We ran DD-RSH-CAM on the neutral V_Br defect in Cs2CuAuCl2Br4 (I4/mmm, #139) (simulation box of 30 atoms) and found that its calculated gap between filled and empty levels is 1.078 eV, its net spin moment of the cell is 1 μB and its largest spin moment on one atom is 0.818 μB. When the Pb_V defect in zircon-type yttrium orthovanadate (1/6 substitution) is calculated with DD-r²SCANH, the calculated gap between filled and empty levels is 0.000 eV. When In3Ga2Sb5 (F222, #22) is calculated with GGA-PBEsol, the calculated gap between filled and empty levels is 0.000 eV. We ran HSE06 on the Au_Zn defect in Cd3ZnS3Te (P3m1, #156) (1/4 substitution) and found that its calculated gap between filled and empty levels is 0.000 eV. When the C_O defect (next to 1 In and 2 Ta) in wolframite indium tantalate (1/16 substitution) is calculated with GGA-PBEsol, the calculated gap between filled and empty levels is 0.724 eV. When the neutral V_Ga defect (site 3 of 3) in Ga3AlN4 (R3m, #160) (simulation box of 32 atoms) is calculated with vdW-DF, the calculated gap between filled and empty levels is 0.367 eV. When the Pt_Sn defect in stannite CCdTS (1/5 substitution) is calculated with r²SCAN, the calculated gap between filled and empty levels is 0.000 eV. We ran HISS on the neutral V_O defect (site 3 of 8) in Cd3ZnSn2O8 (Pm, #6) (simulation box of 28 atoms) and found that its calculated gap between filled and empty levels is 1.260 eV. When the Si_Ga defect in In2Ga2AlSb5 (I-4m2, #119) (1/6 substitution) is calculated with GGA-PBEsol, the calculated gap between filled and empty levels is 0.000 eV. We ran r²SCANh on the neutral U_i defect in UCd2O5 (C2/c, #15) (simulation box of 32 atoms) and found that its calculated gap between filled and empty levels is 1.053 eV, its net spin moment of the cell is 6 μB and its largest spin moment on one atom is 1.346 μB. We ran DD-RSH-CAM on the Zn_Li defect in Li2TlBiCl6 (R-3, #148) (1/6 substitution) and found that its calculated gap between filled and empty levels is 3.014 eV, its net spin moment of the cell is 1 μB and its largest spin moment on one atom is 0.404 μB. We ran rVV10 on Sb substituting for Te in Ga2TeSe (P63mc) (under +0.8% of biaxial strain in the (0001) plane, 25% Sb) and found that its calculated gap between filled and empty levels is 0.000 eV.